Calculated properties

[r²SCAN+rVV10] freestanding Hf0.5Zr0.5O2 membrane with (110) faces and 8 cation layers, derived from the monoclinic P21/c polymorph, Hf and Zr in alternate planes, with 5 H2O taken up on each face per 38 Å² cell (remark: not checked against measurements; some molecules are loosely bound and turn easily; sensitive to the arrangement of H; the k-mesh can miss a band edge): ionisation potential referenced to the higher of the two faces' vacuum levels = 6.87 eV, surface ionization potential on the side where the vacuum level lies lower = 6.63 eV, electron affinity referenced to the higher of the slab's two vacuum levels = 2.36 eV, electron affinity Eea of the termination with the lower vacuum energy = 2.12 eV, calculated band gap (counting any surface states) = 4.51 eV
[HSE06 on r²SCAN+rVV10 geometries] isolated slab with 6 metal-atom layers built from bulk antipolar Pbca HfO2 in the (100) orientation, indexed on a 10.0 × 5.2 × 5.0 Å cell, with 1 × (O replaced by 2 F) on each face per 26 Å² cell (remark: this method missed its lab check; the k-mesh can miss a band edge): ionisation potential from the bulk valence band maximum averaged over the two faces = 10.06 eV
[one-shot HSE06 on r²SCAN+rVV10 orbitals and geometries] a free-standing (001) film of 3 cation layers cut from polar orthorhombic (Pca21) ZrO2, polar axis c, with 2 H2O taken up on each face and 1 × (H⁺ taken off on the positive face and H⁺ added on the negative face) per 27 Å² cell (remark: not checked against measurements; sensitive to the arrangement of H; the k-mesh can miss a band edge): ionization potential of the positively poled surface = 6.83 eV, E_vac − E_VBM at the negative polar surface = 6.51 eV, E_vac − E_CBM at the positive polar face = 1.16 eV, EA (negative polar face) = 0.83 eV, calculated band gap (counting any surface states) = 5.68 eV